Ni2B (space group I4/mcm) by PBEsol (remark: not checked against measurements) -> squared Drude plasma frequency (ħω_p)² along a 21.2 eV², cc component of the squared intraband plasma frequency, (ħω_p,cc)² 32.0 eV²
elementary step cyclo[CH2CH2CH2CH2CH]* → cyclo[CH2CH2CH2CHCH]* + H* over Si-terminated MoSi2(112) (tetragonal phase) by rev-vdW-DF2 (remark: this method missed its lab check; the barrier may be too low, as DFT didn't follow the whole path) -> forward activation barrier from the adsorbed reactant 1.63 eV
cubic aluminum antimonide (AlSb) (space group No. 216), silicon-on-antimony substitution, net charge -1 e by HSE06 -> d_Si–Al (4 nearest Al) 2.46 Å, k_stretch(Si–Al) for the 4 nearest Al atoms 6.2 eV/Å²
gaseous Al(NEtMe2), name: (ethyldimethylamine)aluminium by ωB97M-V//ωB97X-D3(BJ) -> cation relaxation energy (E_relaxed − E_neutral geometry) -0.06 eV
gaseous AlC8ClH19N in the saturated vapor over solid Al2(NEt2)2(tBu)2Cl2, molecular crystal, space group P-1, 1 formula unit per primitive cell, hypothetical packing copied from the Ga analogue by rev-vdW-DF2 (remark: this method missed its lab check on differences between like compounds; melting and decomposition are ignored; this method overstates metal-organics' vapor pressures, on average over tenfold; this functional's sublimation energies depend on the pseudopotentials) -> mole fraction at T(P_vap = 1 Torr) 0.00011
association complex formed by IrF6 and Al(CH3)3 in the gas phase before they exchange ligands to yield Ir(CH3)F5 and Al(CH3)2F, 2S + 1 = 4 by PW6B95-D3(BJ)//ωB97X-D3(BJ) (remark: not checked against measurements; strong spin-orbit coupling is left out) -> relative enthalpy at 298 K (vs. separated reactants) -206.2 kJ/mol
tellurium-doped HfO2 in the polar Pca2_1 phase, Te on 6.25% of cation sites, zero stress, single Hf30Te2O64 SQS, single domain, axis 1 ∥ long axis, axis 3 ∥ P (fluorite reference) by r²SCAN (remark: not checked against measurements) -> elastic stiffness constant C11 365 GPa, elastic stiffness constant C22 389 GPa, elastic stiffness constant C33 387 GPa, elastic stiffness constant C23 127 GPa, elastic stiffness constant C13 109 GPa, elastic stiffness constant C12 143 GPa
the reaction Al(CH3)3* + RuCl2(CO)3* → Al(CH3)3Cl* + RuCl(CO)3* on Al-terminated RuAl(100) by RPBE//rev-vdW-DF2 (remark: no saddle, as the path falls straight to the products) -> ΔE_max of the proposed path vs. separately adsorbed reactants 0.24 eV
Ruddlesden-Popper Sr3Ti2O7 supercell (2 f.u.) in which Pb replaces 1 of the Sr atoms, stress-free, space group P1, the ideal Ruddlesden-Popper cell's axes a ≤ b, single domain at 0 K and fixed strain by PBEsol (remark: the same calculation in r2SCAN+rVV10 missed its lab check; the cell is polar, so this may be a frozen ferroelectric's response) -> isotropic average of the static dielectric tensor 155, static dielectric constant along a 261, static dielectric constant along b 159, total (ionic + electronic) dielectric constant in the c direction 45.2
isolated system of one neutral vanadium atom and one neutral rhodium atom, pair energy minus the sum of the isolated-atom energies, lowest state found by scalar-relativistic Hartree-Fock (remark: not checked against measurements) -> pair interaction energy at an interatomic distance of 0.6 Å 976.6 eV, pair interaction energy at an interatomic distance of 0.7 Å 538.1 eV, pair interaction energy at an interatomic distance of 0.8 Å 304.0 eV, pair interaction energy at an interatomic distance of 0.9 Å 178.8 eV, pair interaction energy at an interatomic distance of 1 Å 108.7 eV, pair interaction energy at an interatomic distance of 1.1 Å 66.60 eV
the reaction C2H6* → C2H5* + H* on Ni-terminated δ-Ni2Si(100) (axes b < a < c) by RPBE//rev-vdW-DF2 (remark: not checked against measurements) -> ΔE_rxn (species adsorbed separately) 0.56 eV
surface-hydroxylated m-ZrO2(-111) (4.5 OH_br/nm²), surface Zr atom (bonded to 6 O, and to O of the adsorbate; 1.8 Å below the adsorbate-free surface's top heavy atom) beside reacted acetylacetone (enol) (split into C5H7O2 (on Zr) and H (on O)), areal coverage of 0.75 per square nanometer by r2SCAN+rVV10 (remark: other products may be lower) -> min. Zr-O bond distance 2.06 Å, maximum Zr–O bond length 2.21 Å, bond length between surface Zr and adsorbate O 2.24 Å
amorphous InGaZnO4 (a-InGaZnO4), O atom (bonded to 3 In; 3.25 Å from the defect) at an O vacancy (charge 0; the missing O was bonded to 3 In and 1 Ga; nearest metals Ga at 1.8 Å, In at 2.0 Å, In at 2.3 Å, In at 2.6 Å and Ga at 3.6 Å) by r²SCAN (remark: not checked against measurements; a learned potential made the glass; it may ionize in a larger cell; with the core hole its sign may differ) -> initial-state O 1s core-level binding energy shift relative to the O average in the defect-free film -0.60 eV, ΔEB(O 1s, initial state) with respect to the same site in the defect-free cell -0.04 eV
In-Zn-O in the amorphous phase (In:Zn at. ratio 5:1), O vacancy (charge +1; the missing O was bonded to 1 In and 2 Zn; nearest metals Zn at 1.8 Å, In at 2.0 Å, Zn at 2.3 Å, In at 3.1 Å and In at 3.6 Å) by HSE06 on r2SCAN geometries (remark: not checked against measurements; a learned potential made the glass; it may ionize in a larger cell; this form is never the stable one in HSE06) -> In, Ga and H hyperfine-induced ESR width (SD of the full spectrum about its centre) 240.3 mT, standard deviation of the full EPR spectrum due to In, Ga and H hyperfine splittings excluding the largest-contributing nucleus 13.5 mT, spin participation number divided by the number of atoms in the cell (N ≈ 170) 0.049
LaF3(0001), ligand transfer F* + SiCl(CH3)3 → Cl* + SiF(CH3)3, which hands Cl to a top La atom (originally bonded to 9 F), 1.33 nm² surface cell by r2SCAN+rVV10 -> net Bader charge on the reacting La atom at the saddle point 2.37 e, net Bader charge on the reacting F atom at the saddle point -0.87 e, net Bader charge on the reacting Si atom at the saddle point 2.96 e, net Bader charge on the reacting Cl atom at the saddle point -0.73 e
Si(100)-(2×1):H with one H on each dimer atom, etch step (*Ge)(*Si)(*SiH)SiH + H(g) → (*Ge)(*Si)SiH2 + *SiH• (H• breaking the Si-Si dimer bond; Ge in place of one of the site's Si neighbours), 1.18 nm² surface cell by ωB97M-V//r2SCAN+rVV10 (remark: not checked against measurements) -> reaction energy referenced to the separated reactants -1.26 eV
I adatom on Ni/Si-terminated NiSi(111) by detailed balance with unit sticking on r2SCAN+rVV10//rev-vdW-DF2 (remark: the same calculation in rev-vdW-DF2 missed its lab check on binding energies) -> log10 k_des (s⁻¹) at 200 °C -16.6, log10 k_des (s⁻¹) at 300 °C -11.3, log10 k_des (s⁻¹) at 400 °C -7.6
β-Si3N4(0001) surface terminated with 6.0 NH2 and 6.0 NH per nm², band of the antisymmetric N-H stretch of weakly hydrogen-bonded NH2 bonded to Si (2 modes per cell) at the reacting site after the step N-H* + Hf(MeCp)2Me(OMe) → N-Hf(MeCp)2(OMe)* + CH4, cell area 1.5 nm² by r2SCAN+rVV10 (remark: the product may have lower forms) -> mean length of the bonds involved in the stretch 1.012 Å, Cartesian interatomic force constant along the bond 41.7 eV/Å², hydrogen-bond length from H to N or O 2.30 Å
monoclinic (P21/c) Hf0.5Zr0.5O2 with Ga on 6.25% of the cation sites and Ta on 6.25% of the cation sites, stress-free, one quasi-random Hf14Zr14Ga2Ta2O64 cell by r2SCAN+rVV10 -> average Bader charge per Ga atom 2.02 e, average Bader charge per Hf atom 2.72 e, average Bader charge per Zr atom 2.68 e, average Bader charge per Ta atom 3.04 e, average Bader charge per O atom -1.34 e
orthorhombic YNiGa (space group No. 62), geometry optimized at the r²SCAN level, axis convention b < a < c by r2SCAN + Boltzmann transport with a constant mean free path (remark: this method missed its lab check; a component's sign depends on the scattering that is assumed) -> ordinary low-field Hall coefficient RH for B ∥ a at 295 K (negative for electrons) -1.69 ×10⁻¹⁰ m³/C, ordinary low-field Hall coefficient RH for B ∥ b at 295 K (negative for electrons) -6.03 ×10⁻¹⁰ m³/C, ordinary weak-field Hall coefficient at 295 K with the field along the c axis (negative for electron-like carriers) -0.607 ×10⁻¹⁰ m³/C, orientationally averaged weak-field ordinary Hall coefficient at 295 K -2.78 ×10⁻¹⁰ m³/C
InMe3 adsorbed on bare Rh(111), coverage 1.01 per nm², reacted: split into InCH3 (on Rh) and 2 × CH3 (on Rh), 2 In-C bonds opened by r2SCAN+rVV10 -> QTAIM net charge on the adsorbate's original atoms 0.03 e, change in work function on adsorption (ΔΦ) -1.07 eV
the product complex of the gas-phase silylation CuCl + Si2Cl6 → Cu(SiCl3) + SiCl4, singlet by PW6B95-D3(BJ)//ωB97X-D3(BJ) (remark: not checked against measurements) -> relative enthalpy at 298 K (vs. separated reactants) -94.6 kJ/mol
amorphous SiOₓ with x = 1.5 (modelled as Si44O66), one H2O molecule, at one cell's bottleneck, in a ring of 10 Si and 9 O atoms, centred 2.52 Å from the nearest atom of the undisturbed glass, closest contact H to O 1.76 Å, at the transition state by r2SCAN+rVV10 (remark: the glass is a bond-switching model) -> rigid-host harmonic ω_max of the guest 3800 cm⁻¹, ω_harm of the guest (2nd highest mode, fixed host) 3700 cm⁻¹, 3rd highest harmonic frequency from the guest-only partial Hessian 1620 cm⁻¹, rigid-host harmonic frequency ω of guest mode 4 (in descending order of frequency) 530 cm⁻¹, rigid-host harmonic frequency ω of guest mode 5 (in descending order of frequency) 420 cm⁻¹, rigid-host harmonic frequency ω of guest mode 6 (in descending order of frequency) 320 cm⁻¹
one excess Ir atom in hydrogenated a-SiN at 20 at.% H, charge state q = 0, arithmetic mean over cells by DD-PBE0 on r2SCAN geometries (remark: not checked against measurements; the glass is a bond-switching model; may be too low, as a lower state was found) -> Em (10 Å, from lowest-energy site) 3.58 eV
wurtzite GaN co-doped with Li (12.5% of cation sites) and P (12.5% of cation sites), relaxed lattice parameters and positions (zero stress), one Ga36Li6P6N48 SQS, no configurational averaging by LDA (remark: not checked against measurements) -> electromechanical coupling coefficient k_t² 0.5 %
gaseous SiH2(NH2)2, name: diaminosilane by binary-encounter-Bethe (BEB) theory on Hartree-Fock orbitals with an ωB97M-V threshold (remark: not checked against measurements) -> peak electron-impact total ionization cross section (TICS) 8.87 Å², electron impact energy at maximum σ_ion 73 eV
CH3C(C)CHC(CH)CH3* on Ru(0001) by optB88-vdW//rev-vdW-DF2 (remark: the same calculation in rev-vdW-DF2 missed its lab check) -> formation energy (reference species: CH4(g), H2(g)) 4.62 eV
surface reaction Ti(C2H5)Br3* → Ti(C2H4)Br3* + H* on the Al-terminated γ-TiAl(110) surface by rev-vdW-DF2 (remark: further bonds break past the saddle) -> stretched C-H bond length in the TS geometry (bond breaking) 1.55 Å, TS imaginary mode frequency with a frozen slab (absolute value) 534 cm⁻¹, net QTAIM charge on the adsorbate in the transition state -1.42 e, zero-point energy contribution to the forward activation barrier -0.12 eV
Cl interstitial in amorphous In-Ga-Zn-O (In:Ga:Zn = 1:1:4), charge -1, as a chloride ion, with Cl bonded to Zn at 2.38 Å, Zn at 2.83 Å by r²SCAN (remark: a learned potential made the glass) -> highest harmonic wavenumber of the defect with the host atoms frozen 221 cm⁻¹, q_Bader of that Cl -0.70 e
4H-silicon carbide, complex of an aluminum-on-silicon substitution and a carbon vacancy, 4H polytype, charge -2, spin 1/2, on the hexagonal site of Si and the quasi-cubic site of C, about Cs symmetry, nucleus: C with 4 Si at 1.89 to 1.90 Å, 4.82 Å from the atom with the most spin, mean of 2 alike by DD-PBE0 on HSE06 geometries -> isotropic HFCC for ¹³C 2.97 MHz, anisotropic ¹³C HFC A_aniso (A∥ = A_iso + 2A_aniso) 0.30 MHz, spin-up minus spin-down electron count in the atom's Voronoi cell 0.003 electrons
Ge(100)-(2×1), with one Cl on each dimer atom, recoil ejection of Cl from the surface, kick along the outward normal to the Cl atom, which has 1 Cl-Ge bond to the surface and is outermost, 1.28 nm² cell at 0 K by HSE06 on r2SCAN geometries (remark: the same calculation in r2SCAN missed its lab check on differences between elements' cohesive energies) -> energy required to fully detach neutral Cl without re-optimisation of any atomic positions 3.50 eV
the reaction Ir(cyclo[CCH2CH2CHCHCH2CH2CH])(EtCp)* → Ir(EtCp)* + cyclo[CCH2CH2CHCHCH2CH2CH]* on Ir(211) by harmonic transition-state theory on rev-vdW-DF2 (remark: this method missed its lab check on barriers; the barrier may be far too high, as the path may not begin at the reactant's lowest pose; only an estimate, as no saddle converged) -> base-10 logarithm of the forward reaction rate constant in s⁻¹ at 200 °C -8.7, base-10 logarithm of the forward reaction rate constant in s⁻¹ at 300 °C -4.4, base-10 logarithm of the forward reaction rate constant in s⁻¹ at 400 °C -1.5, log10(k_rev/s⁻¹) at 300 °C, per site at unit coverages -8.6